* rhombohedral Mg1 Pd4 Sn2 Sr1 (R-3m), (11-20) surface, 6.8 Å film: DFT-r2SCAN (remark: doubtful) N(E) within ~0.2 eV of E_F 0.419 states/eV per atom
* tetragonal Rh5 Si1 Zn4 (P4/mmm), (110) surface, 4.2 Å film: EV93 calculated band gap E_g 0.0 eV
* Ba2CdZnO2S2 (P3m1): SevenNet-0+D3(BJ) (machine-learned potential) mean atomic volume 23 Å³ per atom
* tetragonal C2 Ni1 Sc1 (P4/nmm): r2SCAN+rVV10 N(E) within ~0.2 eV of E_F 0.388 states/eV per atom
* trigonal Cr1 Mo1 N4 Ti2 (P3m1): DFT-PBEsol a-axis lattice constant 2.800 angstrom, c-axis lattice parameter 10.77 angstrom
* RhPt2Zn (I4/mmm): WC net magnetization 0.0 μB per atom
* rhombohedral barium hexafluoronickelate(IV) (BaNiF6) (R-3m): DFT-r2SCAN calculated band gap E_g 2.2 eV
* tetragonal Ca1 Co1 Ge2 Ni1 (I-4m2), (100) surface, 5.9 Å film: DFT-r2SCAN (remark: doubtful) calculated band gap E_g 0.0 eV